With GGA-PBEsol, we obtain for ZnGa2STeSe2 [P1] a hole effective mass mh* harmonically averaged over directions of 0.273 m_0, a modulus of rigidity (Hill average) of 24.99 GPa, a Hill Young's modulus EH of 62.36 GPa, a largest normal-mode wavenumber at the simulation cell's Brillouin-zone center of 321.5 1/cm, a formation energy referenced to the P1 phases of ZnGa2SSe3 and ZnGa2STe3 of 6.594 meV/atom and a polycrystalline Poisson's ratio ν (Hill average) of 0.248.

Calculations on Li4Mg2ZnCdAs4 [I-42m] with GGA-PBEsol yield a hole effective mass mh* harmonically averaged over directions of 0.179 m_0, a modulus of rigidity (Hill average) of 37.36 GPa, a Hill Young's modulus EH of 90.44 GPa, a largest normal-mode wavenumber at the simulation cell's Brillouin-zone center of 385.8 1/cm, a formation energy referenced to the P-4m2 phases of Li2MgZnAs2 and Li2MgCdAs2 of -0.794 meV/atom and a polycrystalline Poisson's ratio ν (Hill average) of 0.210.

With r2SCAN+D3(BJ), we obtain for GaSBr [C2/m] a hole effective mass mh* harmonically averaged over directions of 0.888 m_0.

With revTPSS, we obtain for BaAl2S4 [I422] (remark: doubtful) a hole effective mass mh* harmonically averaged over directions of 1.796 m_0.

With mBJ, we obtain for KCaSb [P4/nmm] (remark: doubtful) a hole effective mass mh* harmonically averaged over directions of 3.210 m_0.

Calculations on LiAuO2 [Cmcm] with r²SCAN (remark: doubtful) yield a hole effective mass mh* harmonically averaged over directions of 1.898 m_0.

Calculations on ordered Zr1.5Ti0.5N2O [Amm2] with AM05 (remark: doubtful) yield a hole effective mass mh* harmonically averaged over directions of 0.572 m_0.

Calculations on ordered Cs0.75Rb0.25Te [Pm] with r²SCAN yield a hole effective mass mh* harmonically averaged over directions of 0.699 m_0, a largest normal-mode wavenumber at the simulation cell's Brillouin-zone center of 172.7 1/cm and a formation energy referenced to the Pbam phases of CsTe and RbTe of 4.217 meV/atom.

With GGA-PBEsol, we obtain for Li2SrTiO4 [I-42m] a hole effective mass mh* harmonically averaged over directions of 2.729 m_0, a modulus of rigidity (Hill average) of 40.50 GPa, a Hill Young's modulus EH of 104.9 GPa, an elastic modulus C11 of 184.5 GPa and an elastic modulus C12 of 55.19 GPa.

Calculations on CuAuAl2S4 [I-4] with PBEsol+U yield a hole effective mass mh* harmonically averaged over directions of 0.788 m_0 and a largest normal-mode wavenumber at the simulation cell's Brillouin-zone center of 450.6 1/cm.

Calculations on Lu2TaNbO8 [P2] with r²SCAN yield a hole effective mass mh* harmonically averaged over directions of 1.804 m_0, a largest normal-mode wavenumber at the simulation cell's Brillouin-zone center of 815.3 1/cm and a formation energy referenced to the P2/c phases of LuTaO4 and LuNbO4 of 0.544 meV/atom.

Calculations on KLiTa2O6 [Fm-3m] with r²SCAN (remark: doubtful) yield a hole effective mass mh* harmonically averaged over directions of 1.548 m_0.

Calculations on Sr3Ca5N4Se [Cm] with r²SCAN yield a hole effective mass mh* harmonically averaged over directions of 0.667 m_0.

Calculations on Cd2Sn2P3Sb [C2] with MGGAC yield a hole effective mass mh* harmonically averaged over directions of 0.218 m_0.

With r2SCAN+D3(BJ), we obtain for BeMg3SeTe2S [Cm] (remark: doubtful) a hole effective mass mh* harmonically averaged over directions of 0.616 m_0.

With GGA-PBEsol, we obtain for LiAgS [Cmme] a hole effective mass mh* harmonically averaged over directions of 0.459 m_0, a modulus of rigidity (Hill average) of 12.44 GPa, a Hill Young's modulus EH of 34.06 GPa, a polycrystalline Poisson's ratio ν (Hill average) of 0.369 and a longitudinal wave velocity of the polycrystalline aggregate of 3.686 km/s.

With r²SCAN, we obtain for SnGe5N8 [F-43m] a hole effective mass mh* harmonically averaged over directions of 0.933 m_0.

Calculations on ordered Sc0.25Ga0.25Al0.5N [P3m1] with r2SCAN+D3(BJ)-ATM yield a hole effective mass mh* harmonically averaged over directions of 0.841 m_0.

With r²SCAN, we obtain for BeAg2TiSe4 [I-42m] a hole effective mass mh* harmonically averaged over directions of 1.817 m_0.

With MS-PBEl, we obtain for GaAlS3 [R3c] a hole effective mass mh* harmonically averaged over directions of 0.644 m_0.

With r²SCAN, we obtain for NaLaIn2Cl6 [R3] a hole effective mass mh* harmonically averaged over directions of 3.592 m_0.

With r²SCAN, we obtain for Na2BiInS4 [P2/m] a hole effective mass mh* harmonically averaged over directions of 0.871 m_0.

With r²SCAN, we obtain for Li2ZnBr2Cl2 [Cmm2] (remark: doubtful) a hole effective mass mh* harmonically averaged over directions of 1.187 m_0.

Calculations on Zn2HfO4 [Cmmm] with r²SCAN (remark: doubtful) yield a hole effective mass mh* harmonically averaged over directions of 1.703 m_0.